With r2SCAN meta-GGA, we obtain for MnFe2Pb3 (Cmmm) a ΔHf of 0.23 eV per atom. With r2SCAN meta-GGA, we obtain for Cu2CdSiSe4 (I-42m) a ΔHf of -0.47 eV per atom. With HSE06 hybrid DFT, we obtain for ScMo5 (C2/m) a ΔHf of 0.07 eV per atom. With r2SCAN meta-GGA, we obtain for Ge5S2Te3 (Cm) a ΔHf of -0.08 eV per atom. Calculations on LaFeSi3 (I4mm) with DFT (PBEsol) yield a ΔHf of -0.68 eV per atom. With vdW-DF2, we obtain for SrGeS2 (R-3m) a ΔHf of -1.38 eV per atom. Calculations on CaAgMgSi2 (I-4m2) with DFT-LDA yield a ΔHf of -0.41 eV per atom. With r2SCAN meta-GGA, we obtain for TiMg2 (P6/mmm) a ΔHf of 0.25 eV per atom. Calculations on TbNbSi (P4/nmm) with PET-OMat-S (machine-learned potential) yield a ΔHf of -0.63 eV per atom. With BEEF-vdW, we obtain for Y3IrNi2 (P4/mmm) a ΔHf of -0.57 eV per atom. With optB86b-vdW, we obtain for Hf3STe3Se2 (P1) (remark: doubtful: it includes the strain energy of another functional's geometry) a ΔHf of -1.13 eV per atom. With r2SCAN+SOC, we obtain for Rb2AcYS4 (P2/m) a ΔHf of -2.17 eV per atom.